Simulation summary

[HSE06-D3(BJ)//r²SCAN+rVV10] HfF4(100) surface with one added formula unit of HfF4, ligand transfer F* + BCl3 → Cl* + BFCl2, which hands Cl to the added Hf atom (originally bonded to 6 F), A = 1.52 nm² per surface cell (remark: r2SCAN+rVV10 missed its lab check on barriers; a higher saddle may lie on the way; a more strongly bound state lies off this path): Ea,overall (largest rise from any state to a later one, incl. desorption) = 0.53 eV
[rev-vdW-DF2] near-surface diffusion of F deeper into Co/Si-terminated CoSi(100), initial state: most stable surface site, final state: most stable subsurface site down to 2.15 Å, moving atom: the most weakly adsorbed of 4 F per cell (5.1 nm⁻²), others remain adsorbed (remark: not checked against measurements; the saddle leads to a state with another adatom moved): overall activation energy (no ZPE) = 4.51 eV, ΔZPE‡ = 0 eV, pre-exponential factor at 300 °C = 9.9e+11 s⁻¹
[HSE06-D3(BJ)//r²SCAN+rVV10] amorphous InGaZnO4 with 6.9 OH per nm², reaction O-H* + O-Zr(NEtMe)3* → (O)2Zr(NEtMe)2* + HNEtMe (later ligand exchange; following O-H* + Zr(NEtMe)4 → O-Zr(NEtMe)3* + HNEtMe; the grafted Zr is bonded to one O and one OH of the surface), 1.16 nm² cell (remark: r2SCAN+rVV10 missed its lab check on barriers; a higher saddle may lie on the way; may be largely strain; one patch of a glass that a learned potential made; other bonds change too; the forward barrier counts from a state in which a bond has already changed; the saddle covers only a later part of the step; the saddle may be that of another motion): Ea,overall incl. desorption (largest energy increase from any state to a later one) = 1.01 eV
[HSE06-D3(BJ)//r²SCAN+rVV10] GaN (0001) face bearing H2O on one in four first-layer Ga atoms and OH on all the others, etch step *Ga + *OH + HCl(g) + H2O(g) → *Ga-Cl + H2O(g) + H2O(g) (HCl turning OH into H2O, with H2O as the proton's relay), A = 1.05 nm² per surface cell (remark: not checked against measurements; a barrierless path may exist; a higher saddle may lie on the way; the polar slab has an unscreened field; the saddle may be that of another motion; the surface is metastable, as it has a lower form): Ea,overall (largest rise from any state to a later one, incl. desorption) = 0.92 eV